Computed values

We ran HSE06 on a (010)-oriented surface of MgIrP (magnesium iridium phosphide) in P2_1/c (10.3 Å thick) (remark: doubtful: it includes the strain energy of another functional's geometry) and found that its surface energy σ is 1.52 J/m^2.
When a (100)-oriented surface of platinum monoboride (PtB) in I4/mmm (3.8 Å thick) is calculated with r2SCAN+D3(BJ)-ATM+SOC, the surface energy σ is 2.19 J/m^2.
When the intermetallic Pd2NiAu(11-20) surface in R-3m (4.1 Å thick) is calculated with EAM (force field), the surface energy σ is 1.61 J/m^2.
When the AuAg2SiSe4(100) surface in I-42m (5.8 Å thick) is calculated with PBEsol, the surface energy σ is 0.35 J/m^2.
We ran r2SCAN+rVV10 on a (100)-oriented surface of SrCrMn2F8 (strontium chromium manganese fluoride) in Cmmm (10.5 Å thick) (remark: not the ground state) and found that its surface energy σ is 0.54 J/m^2.
When the intermetallic MgTiIrAl(110) surface in F-43m (17.5 Å thick) is calculated with r²SCAN, the surface energy σ is 1.93 J/m^2.
When a (001)-oriented surface of Pd8GaGe2 (palladium gallium germanide) in Immm (5.8 Å thick) is calculated with HSE06 (remark: doubtful: it includes the strain energy of another functional's geometry), the surface energy σ is 1.34 J/m^2.
We ran WC on the intermetallic ZrRuIn(001) surface in Cmcm (11.0 Å thick) (remark: doubtful: it includes the strain energy of another functional's geometry) and found that its surface energy σ is 1.80 J/m^2.